Calculated properties

[DD-PBE0 on HSE06 geometries] β-Si₃N₄, V(Si)-Oᵢ complex, charge +3, spin 1/2, about C1 symmetry, nucleus: N with 1 N at 1.36 Å and 2 Si at 1.77 to 1.83 Å, 1.36 Å from the atom with the most spin: isotropic part of the nitrogen-14 hyperfine tensor = 3.05 MHz, axial part b of the ¹⁴N hyperfine interaction (A∥ = a_iso + 2b) = 6.32 MHz, quadrupolar coupling constant C_Q for nitrogen-14 = 5.79 MHz, ∫(ρ↑ − ρ↓) dV over the atom's Voronoi cell = 0.107 electrons
[r2SCAN on HSE06 geometries] sinoite (Si₂N₂O), O(N)-V(N) complex, charge -1, spin 1/2, about C1 symmetry, nucleus: N with 3 Si at 1.69 to 1.88 Å, 1.88 Å from the atom with the most spin (remark: in a test radical the isotropic part was over 25% off the all-electron value): isotropic part of the nitrogen-14 hyperfine tensor = 64.0 MHz, axial part b of the ¹⁴N hyperfine interaction (A∥ = a_iso + 2b) = 2.65 MHz
[DD-PBE0 on HSE06 geometries] c-BN, O(N) center, charge 0, spin 1/2, about Td symmetry, nucleus: N with 4 B at 1.56 to 1.57 Å, 3.88 Å from the atom with the most spin, mean of 12 alike (remark: this charge is never the stable one; may not be the lowest state of this charge; not fully relaxed; the cell is far too small for this state): isotropic part of the nitrogen-14 hyperfine tensor = 12.2 MHz, axial part b of the ¹⁴N hyperfine interaction (A∥ = a_iso + 2b) = 0.01 MHz, quadrupolar coupling constant C_Q for nitrogen-14 = 0.05 MHz, ∫(ρ↑ − ρ↓) dV over the atom's Voronoi cell = 0.004 electrons
[PBEsol on HSE06 geometries] wurtzite GaN (space group P63mc), Al on Ga's site next to interstitial N, charge +2, spin 1/2, about C1 symmetry, nucleus: N with 1 N at 1.18 Å and 1 Al at 1.91 Å, part of the defect and with the most spin: isotropic part of the nitrogen-14 hyperfine tensor = 10.1 MHz, axial part b of the ¹⁴N hyperfine interaction (A∥ = a_iso + 2b) = 26.3 MHz, quadrupolar coupling constant C_Q for nitrogen-14 = 4.81 MHz, ∫(ρ↑ − ρ↓) dV over the atom's Voronoi cell = 0.484 electrons
[DFT-HSE06] AlN (aluminum nitride), Si(N) center, charge +1, spin 1, about Cs symmetry, nucleus: N with 4 Al at 1.86 to 1.89 Å, 3.05 Å from the atom with the most spin: isotropic part of the nitrogen-14 hyperfine tensor = 4.34 MHz, axial part b of the ¹⁴N hyperfine interaction (A∥ = a_iso + 2b) = 1.40 MHz, ∫(ρ↑ − ρ↓) dV over the atom's Voronoi cell = 0.051 electrons, PAW-sphere s spin population of the atom = 0.004 electrons, p-orbital spin population in the atom's PAW sphere = 0.035 electrons
[DD-PBE0 on HSE06 geometries] Si, B(Si)-N(Si) complex, charge -1, spin 1/2, about C3v symmetry, nucleus: N with 3 Si at 1.83 to 1.84 Å, part of the defect, 3.48 Å from the atom with the most spin (remark: sensitive to the k-mesh): isotropic part of the nitrogen-14 hyperfine tensor = 32.0 MHz, axial part b of the ¹⁴N hyperfine interaction (A∥ = a_iso + 2b) = 0.20 MHz, quadrupolar coupling constant C_Q for nitrogen-14 = -3.20 MHz, ∫(ρ↑ − ρ↓) dV over the atom's Voronoi cell = 0.028 electrons